When a complex of Si replacing Hf and Si replacing Hf in ordered Hf0.5Zr0.5O2 in #7 (polar orthorhombic phase, Hf and Zr in alternate (001) planes, charge -1, spin 1/2, about C1 symmetry, nucleus: Zr with 8 O at 2.15 to 2.62 Å, with the most spin) is calculated with DD-PBE0 on HSE06 geometries (remark: not checked against measurements; this charge is never the stable one), the quadrupolar coupling constant of ⁹¹Zr is 50.0 MHz.
We ran PBEsol on HSE06 geometries on Se replacing O in monoclinic zirconia (charge +3, spin 1/2, on the O site with 3 Zr at a mean 2.09 Å, about C1 symmetry, nucleus: Zr with 7 O at 2.03 to 2.30 Å and 1 Se at 3.54 Å, 3.54 Å from the atom with the most spin) (remark: this charge is never the stable one; the sign means little, as η is near 1) and found that its quadrupolar coupling constant of ⁹¹Zr is 25.6 MHz.